Calculated properties

gas-phase reaction GeEtCl3 → GeCl3 + Et by PBE0-D3(BJ) → Ge-C bond length to the leaving ligand in the reactant 1.931 angstrom, total bond order to the leaving ligand (Wiberg-Mayer analysis) 0.88, k_rel (relaxed force constant) of the bond undergoing dissociation 261 N/m, q_Bader(leaving ligand) in the reactant -0.21 e, bond snapping energy (electronic, unrelaxed fragments) 347 kJ/mol
gas-phase reaction GeMe2Cl2 → GeMeCl2 + Me by PBE0-D3(BJ) → Ge-C bond length to the leaving ligand in the reactant 1.927 angstrom, total bond order to the leaving ligand (Wiberg-Mayer analysis) 0.90, k_rel (relaxed force constant) of the bond undergoing dissociation 274 N/m, q_Bader(leaving ligand) in the reactant -0.30 e, bond snapping energy (electronic, unrelaxed fragments) 367 kJ/mol